[r²SCAN ΔSCF on r²SCAN+rVV10 geometries] OH-terminated m-ZrO₂(1̄11) (4.5 bridging OH nm⁻²), surface Zr atom (bonded to 8 O; 1.9 Å below the adsorbate-free surface's top heavy atom) beside intact adsorbed BF3, coverage 0.75 per nm² (remark: its lab check passed, but had no case like this; its calibration, in a metal, may not carry over; a bond of the surface opens; less sure for a transition metal in a compound): Zr 3d5/2 BE (vs. E_vac of the adsorbate-free surface, one-point calibration to experiment) = 186.36 eV